Calculated properties

| formula | symmetry | method | electrons per atom (filled shells, Sn 5p) | band centre from the Fermi level (filled shells, Sn 5p) [eV] | electrons per atom (filled shells, Si 3p) | band centre from the Fermi level (filled shells, Si 3p) [eV] |
|---|---|---|---|---|---|---|
| Sc3Ru3Sn2Si | P-62m | DFT-r2SCAN | 3.1 | -2.94 | 2.8 | -4.26 |